DFT results

Task: estimate the r²SCAN result for Sn substituting for In (7-fold site) in Sr3Au2In7 (C2/m) (1 in 21).
Answer: lattice constant a 10.84 Å, b-axis length 6.225 Å, c 10.18 Å, average nearest-neighbor distance at the 7-coordinate dopant site 3.088 Å and change in cell volume per atom 0.110 %

Q: What does r²SCAN give for a neutral missing Ir atom (site 2 of 2) in orthorhombic CrIr$_3$ (No. 59) (32-atom cell)?
A: The near-Fermi-level density of states (DOS, window half-width ≈ 0.4 eV) is 0.873 states/eV per atom.

Q: What does LDA give for orthorhombic Hf$_2$TiSiGe (No. 26) (remark: doubtful: it includes the strain energy of another functional's geometry)?
A: The formation energy per atom is -0.80 eV atom⁻¹.

Task: estimate the r²SCAN+rVV10 result for the tetragonal Lu$_2$MoO$_6$(1 0 1) surface (No. 121) (3.9 Å film).
Answer: ionization potential 6.86 eV

Q: What does r²SCAN+D3(BJ)-ATM+SOC give for substitutional Li on the Hg site (site 3 of 4) in monoclinic Hg$_4$Zn$_3$Se$_2$Te$_5$ (No. 8) (1 in 12) (remark: doubtful: it includes the strain energy of another functional's geometry)?
A: The ΔE$_{sub}$ is -1.40 eV.

Task: estimate the r²SCAN+rVV10 result for orthorhombic Sr$_3$Sn$_2$O$_7$ (No. 63).
Answer: computed widest gap in the density of states around E$_F$ 3.218 eV and computed E$_{LUMO}$ − E$_{HOMO}$ 3.218 eV

Q: What does HSE give for La5As4Bi (R-3m)?
A: The computed VBM–CBM gap is 0.00 eV.

Q: What does GGA-PBEsol give for the hexagonal V$_4$ZnAlC$_2$(11-20) surface (No. 187) (4.3 Å film)?
A: The surface formation energy is 2.91 J/m².

Task: estimate the HSE result for the tetragonal Ru$_2$CoAl$_3$(1 0 1) surface (No. 123) (11.1 Å film) (remark: doubtful: the cells may be in different spin or electronic states, so their differences needn't come from the stated change).
Answer: near-Fermi-level density of states (DOS, window half-width ≈ 0.2 eV) 0.373 states/eV per atom

Task: estimate the HSE result for substitutional Cd on the Ag site (3-fold site) in cubic Ag$_4$TeO$_4$S (No. 198) (1 in 16).
Answer: ΔE$_{sub}$ -0.34 eV

Task: estimate the TASK result for the tetragonal RhPdZnGa(1 1 0) surface (No. 99) (12.9 Å film).
Answer: workfunction 4.53 eV

Task: estimate the HISS result for Sr4PbS5 (I4/mmm).
Answer: computed VBM–CBM gap 2.17 eV

Q: What does HISS give for a slab cut parallel to the (100) plane of Y$_2$GaSi$_2$ (about 8 Å thick (on the ordered crystal's own axes))?
A: The computed VBM–CBM gap is 0.00 eV.

Task: estimate the GGA-PBEsol result for trigonal Y$_2$Pd$_6$Sb$_3$ (No. 157).
Answer: near-Fermi-level density of states (DOS, window half-width ≈ 0.4 eV) 0.449 states/eV per atom

Q: What does GGA-PBEsol give for a neutral missing As atom (next to 5 Sc and 1 Ti) in tetragonal Sc$_4$TiAs$_5$ (No. 87) (40-atom cell)?
A: The near-Fermi-level density of states (DOS, window half-width ≈ 0.4 eV) is 0.379 states/eV per atom.

Q: What does BEEF-vdW give for tetragonal MgZr$_6$Al (No. 123)?
A: The near-Fermi-level density of states (DOS, window half-width ≈ 0.4 eV) is 0.982 states/eV per atom.

Q: What does GGA-PBEsol give for the monoclinic Bi$_2$SO$_6$(0 0 1) surface (No. 15) (15.6 Å film)?
A: The ionization potential is 5.74 eV.

Q: What does HISS give for the trigonal Pt$_2$Ag(11-20) surface (No. 164) (12.4 Å film) (remark: doubtful: it includes the strain energy of another functional's geometry)?
A: The surface formation energy is 1.76 J/m².

Q: What does PET-OMAD-S (machine-learned potential) give for monoclinic SrCu$_3$Ge$_2$ (No. 12)?
A: The lowest optical phonon frequency at Γ (imaginary shown as negative) is 56.52 cm⁻¹.

Task: estimate the AM05 result for gamma-cesium lead chloride (remark: doubtful: it includes the strain energy of another functional's geometry).
Answer: formation energy per atom -1.47 eV atom⁻¹

Q: What does r²SCAN give for the tetragonal Rb$_2$PoCl$_6$(1 0 1) surface (No. 87) (11.9 Å film)?
A: The surface formation energy is 0.07 J/m².

Task: estimate the HSE result for substitutional Y on the Ba site (11-fold site) in monoclinic Ba$_2$InTe$_4$ (No. 11) (1 in 8) (remark: doubtful: the cells may differ in a second way, such as a distortion that only some of them made, so their differences needn't come from the stated change).
Answer: ΔE$_{sub}$ 1.03 eV

Task: estimate the r²SCAN result for a neutral Ag vacancy in AgBGeO4 (I-4) (28-atom cell, from the pure elements).
Answer: E$_{form}$ 0.98 eV

Task: estimate the r²SCAN result for a neutral missing F atom in tetragonal Fr$_5$HF$_4$ (No. 87) (30-atom cell).
Answer: net spin magnetization integrated over the cell 1 Bohr magnetons and highest spin moment of any atom 0.023 Bohr magnetons

Task: estimate the vdW-DF-C09 result for a neutral C vacancy in Zr2CS MAX phase (P63/mmc) (32-atom cell, from the pure elements) (remark: doubtful: it includes the strain energy of another functional's geometry).
Answer: E$_{form}$ 3.37 eV

Q: What does r²SCAN+SOC give for hexagonal Mg$_3$Ir$_2$RhIn$_3$ (No. 189)?
A: The V/N is 17.7 A^3/atom.

Task: estimate the r²SCAN+SOC result for a neutral missing Rh atom in orthorhombic Y$_5$Rh$_2$Au (No. 69) (32-atom cell).
Answer: near-Fermi-level density of states (DOS, window half-width ≈ 0.4 eV) 0.882 states/eV per atom

Task: estimate the optPBE-vdW result for the rhombohedral ScPt$_3$Ga$_3$(0001) surface (No. 148) (11.7 Å film).
Answer: workfunction 3.27 eV

Task: estimate the HSE result for substitutional Ru on the Cd site in rhombohedral cadmium cyanamide (No. 166) (1 in 8).
Answer: computed widest gap in the density of states around E$_F$ 2.376 eV and computed E$_{LUMO}$ − E$_{HOMO}$ 2.376 eV

Q: What does r²SCAN give for substitutional Tl on the Hg site (site 1 of 3) in tetragonal Cd$_2$Hg$_5$Te$_7$ (No. 119) (1 in 10) (remark: doubtful)?
A: The ΔE$_{sub}$ is 0.34 eV.

Task: estimate the GGA-PBEsol result for tetragonal SrMg$_2$Zn$_2$ (No. 139).
Answer: computed VBM–CBM gap 0.00 eV

Task: estimate the HSE result for substitutional S on the O site (site 3 of 3) in orthorhombic tungsten trioxide (No. 19) (1 in 24).
Answer: ΔE$_{sub}$ 3.71 eV